First-principles data

When Ca2AgZn [Amm2, #38] is calculated with DFT (PBEsol), the ΔEf is -0.3 eV/atom. When a (001) film of TiSi (about 10 Å thick) is calculated with DFT (PBEsol), the cell parameter a is 3.621 angstrom, the length of lattice vector b is 6.456 angstrom, the avg. NN distance rNN is 2.448 angstrom and the distance between the outermost atomic planes is 9.114 angstrom. When a neutral V_{Al} center (site 1 of 4) in Mo3Al8 [C2/m, #12] (33-atom simulation cell) is calculated with DFT (r2SCAN), the mean outward displacement of first-shell atoms from the defect site is -0.049 angstrom and the maximum atomic displacement in the host lattice is 0.258 angstrom. We ran revPBE+D3 on a neutral V_{Zn} center in spinel ZnGa2O4 [Fd-3m, #227] (relative to the pure elements, supercell of 28 atoms) (remark: doubtful: it includes the strain energy of another functional's geometry) and found that its E_f is 7.5 eV. When the (11-20) surface of InAl3N4 [P3m1] (6.4 Å film) is calculated with DFT (PBEsol), the avg. NN distance rNN is 1.860 angstrom, the extent of the slab's atomic coordinates along the surface normal is 5.400 angstrom and the shortest interatomic contact is 1.782 angstrom. When the (11-20) face of GaAlAs2 [P3m1, #156] (film 10.0 angstroms in thickness) is calculated with DFT (PBE), the electron affinity is 4.0 eV. We ran DFT (PBE) on Li2ScNbS4 [P2/m, #10] and found that its density of states N(E) averaged over approximately EF ± 0.4 eV is 0.382 states/eV per atom. When CsRbAgSbCl6 [F-43m, #216] is calculated with PET-OMAD-S+D3(BJ) (machine-learned potential), the bulk elastic modulus is 33 GPa. When the (110) face of HfSiO4 [F-43m, #216] (film 11.6 angstroms in thickness) is calculated with DFT (PBE) (remark: doubtful: it includes the strain energy of another functional's geometry), the γ_surf is 1.5 J m⁻². We ran rev-vdW-DF2 on MoPI [P63mc, #186] and found that its ΔEf is -0.1 eV/atom. We ran DFT (PBEsol) on Sn2GeSi [P3m1] and found that its bulk elastic modulus is 53 GPa. We ran DFT (PBE) on a neutral Cu interstitial in antifluorite K2O [Fm-3m] (48-atom cell) (remark: doubtful) and found that its calculated largest Eg near the Fermi energy is 1.102 eV. We ran PBE+D3(BJ) on a neutral V_{Ga} center (site 2 of 2) in epsilon-GaSe (supercell of 32 atoms, under selenium-rich conditions) and found that its E_f is 1.6 eV. We ran DFT (PBEsol) on the (100) face of MgHg4Te5 [I-4m2, #119] (film 4.6 angstroms in thickness) and found that its γ_surf is 0.2 J m⁻². When an In_{Ni} center in Ni (In doping level: 12.5%) is calculated with DFT (LDA), the density of states N(E) averaged over approximately EF ± 0.4 eV is 1.296 states/eV per atom, the spin polarisation near the Fermi level is -38.19 % and the maximum atom-resolved spin moment is 0.444 μ_B. When Mg2Zn2SeTe3 [Pmm2, #25] is calculated with DFT (PBE), the bulk elastic modulus is 41 GPa.